Calculated properties

Task: estimate the HSE06 hybrid DFT result for tetragonal YLuBi2 (P4/mmm, #123).
Answer: E_f -1.05 eV/atom

Task: estimate the r2SCAN meta-GGA result for PtZr3S6Se2 (R-3m).
Answer: cell volume per atom 23.4 Å³ per atom